## Pd5In2Al in #55
r2SCAN meta-GGA results
magnetic moment per atom: 0.00 μB per atom

## Mg7NiO8 in #225
r2SCAN meta-GGA results
maximum on-site magnetic moment: 1.64 Bohr magnetons
saturation magnetisation μ_0M_s: 0.00 T
magnetic energy difference ΔE = E_other − EFM (lowest-energy other order): -6 meV per magnetic atom

## Sc16Cu32Ga15Ge in Im-3m
r2SCAN meta-GGA results
magnetic moment per atom: 0.00 μB per atom

## Mn6AlSi(100) surface in #123
RPBE results
OH adsorption energy (RPBE): -1.32 eV

## K2NiF4-type Sr2MoO4
r2SCAN+rVV10 results
area fraction of {001} facets in the Wulff shape: 32.6 %

## rhombohedral AgBiSe2 in R-3m, no spin
r2SCAN+rVV10 results
enthalpy of formation: -0.33 eV per atom
expt.: AgBiSe2 (P-3m1): formation enthalpy -94.1 kJ/mol (298 K, EMF)

## Ti2ZnGa3 in Cmmm
r2SCAN meta-GGA results
magnetic moment per atom: 0.00 μB per atom

## Ba2Rh5Sn4 in #69
r2SCAN meta-GGA results
mass density: 8.30 g/cm^3
E_hull (compound itself excluded from the hull): 22 meV per atom
cohesive energy (E_coh): 4.63 eV per atom
electronic density of states at the Fermi level N(EF): 0.51 per eV per atom

## orthorhombic Pt3Si
DFT (PBEsol) results
B0: 216 GPa

## ZnInAlO4 in #63
PBE0 results
enthalpy of formation: -2.11 eV per atom

## Mg8GaSb7F40 in P1
r2SCAN meta-GGA results
magnetic moment per atom: 0.00 μB per atom

## Ta8Os in #139
r2SCAN meta-GGA results
elongation of the equilibrium crystal shape: 1
equilibrium crystal shape (ECS) flatness: 1
mean specific surface energy of the Wulff polyhedron: 2.818 J m⁻²
formation energy of a 5 nm nanoparticle: 0.226 eV per atom
sphericity of the Wulff shape: 0.96

## RbNi2S2 in I4/mmm
r2SCAN meta-GGA results
mass density: 4.64 g/cm^3
E_hull (compound itself excluded from the hull): 55 meV per atom
cohesive energy (E_coh): 3.93 eV per atom
electronic density of states at the Fermi level N(EF): 0.55 per eV per atom

## CdAl4As4Se in #160
r2SCAN meta-GGA results
enthalpy of formation: -0.64 eV per atom

## Sc3RhC4 in #12
r2SCAN meta-GGA results
enthalpy of formation: -0.62 eV per atom

## AlTi4N3 in P63/mmc, (10-10) surface
the study of adsorption in HSE06 (starting from r2SCAN's structures) results
adsorption energy E_ads of H at the HSE06 level: -0.82 eV
OH adsorption energy (HSE06): -1.768 eV
ΔE_ads(H) − ΔE_ads(OH) (HSE06): 0.94 eV